formula, symmetry, case, functional, remark, result
SnSi₅C₂, "Pmm2, no. 25", -, GFN1-xTB (tight binding), doubtful: it relaxed to a cell whose proportions differ from the given one's by over 8%, mean atomic volume 15 Å³/atom
CoNi₅, "P2/m, no. 10", "+1.5% equibiaxial strain in (100), other strain components zero", SOGGA11, -, net spin moment 0.8 μB/atom
CS₁₄, "R-3m, no. 166", -, r2SCAN0, -, calculated E_g^dir 4.459 eV
AgCuZn₄, "C2/m, no. 12", -, r2SCAN, -, mean atomic volume 14 Å³/atom